Simulation summary

## Re2N3F3 (space group C2), +1.5% uniaxial strain along [001]
GGA-PBEsol results
theoretical electronic band gap: 0.00 eV

## orthorhombic Si4TaTi (space group #51)
SevenNet-0 (machine-learned potential) results
cell volume per atom: 14.7 Å3/atom

## monoclinic Ni5Te8 (space group #12)
PET-OMat-S (machine-learned potential) results
remark: without LO-TO splitting
highest phonon wavenumber at q = 0 (without LO–TO splitting): 201 1/cm

## HfTi4Nb2N7 (space group R3m)
MACE-MPA-0 (machine-learned potential) results
formation energy: -1.55 eV/atom